Simulation summary

Within r²SCAN+rVV10, the (001) surface of TiNiAl2 (Cmcm) (6.2 Å film) is found to have a workfunction of 4.02 eV.

Within r²SCAN, a (100)-oriented surface of Co$_{2}$Ge$_{2}$Y (I4/mmm, #139) (5.8 Å film) is found to have a workfunction of 4.17 eV.

Within HSE, As at the Te position (As$_{Te}$) (next to 1 Bi and 5 Sb) in a sheet of BiSb$_{3}$Se$_{4}$Te$_{2}$ (1 in 4) (remark: doubtful) is found to have a workfunction of 5.90 eV.

A (10$\bar{1}$1)-oriented surface of Co$_{6}$Ru (R$\bar{3}$, #148) (12.4 Å film) was studied in r²SCAN, where its workfunction equals 4.45 eV.

A (110)-oriented surface of MoNbW (I4mm, #107) (11.2 Å film) was studied in N12, where its workfunction equals 4.20 eV.

A (010)-oriented surface of Bi$_{2}$Ti (Fddd, #70) (7.6 Å film) was studied in r²SCAN+D3(BJ)-ATM, where its workfunction equals 4.13 eV.

The (110) surface of PtHg (P4/mmm) (12.6 Å film) was studied in GGA-PBEsol, where its workfunction equals 4.82 eV.

Within GGA-PBEsol, a film, in (110) orientation, of GaOSc$_{3}$ (about 13 Å thick (on the ordered crystal's own axes), with Y for the outermost Sc) is found to have a workfunction of 2.82 eV.

A (0001)-oriented surface of Ga$_{2}$Pt$_{2}$ScZn$_{2}$ (R$\bar{3}$m, #166) (13.8 Å film) was studied in r²SCAN-L, where its workfunction equals 3.98 eV.

A (110)-oriented surface of AsMgPt (F$\bar{4}$3m, #216) (8.6 Å film) was studied in vdW-DF3-opt2, where its workfunction equals 4.38 eV.

Within GGA-PBEsol, a (101)-oriented surface of AlCr$_{4}$V (P4/mmm, #123) (10.9 Å film) is found to have a workfunction of 4.09 eV.

A (11$\bar{2}$0)-oriented surface of chromium gallium carbide (R3m, #160) (8.5 Å film) was studied in BEEF-vdW, where its workfunction equals 4.39 eV.

A (100)-oriented surface of HfNiRhZn (I$\bar{4}$m2, #119) (10.1 Å film) was studied in GGA-PBEsol, where its workfunction equals 4.33 eV.

Within LDA, a (001)-oriented surface of N$_{2}$NiY$_{2}$ (I4/mmm, #139) (11.9 Å film) is found to have a workfunction of 2.85 eV.

Within HSE, a (100)-oriented surface of GeMg$_{2}$PtSr (I4mm, #107) (4.4 Å film) is found to have a workfunction of 2.59 eV.

A film, in (111) orientation, of Pb$_{3}$Th (about 11 Å thick) was studied in GGA-PBEsol, where its workfunction equals 3.73 eV.